Simulation summary

Compound, Case, Theory, Remark, Ca–Si stretching force constant for the 2 nearest Si atoms among the neighbors of Ca and of its initial site [eV/Å²], Ca–Si bond-stretching force constant (3rd to 4th closest Si atoms among the neighbours of Ca and of its original site) [eV/Å²]
Si-I, "Ca on a lattice site, charge state +1, 1 unpaired electron, off-center Ca", DFT-r2SCAN, "rough, as its spin state depends on the k-points; rough, as an atom is too loosely held to be harmonic; its structure depends on the supercell's size", 4.4, 2.8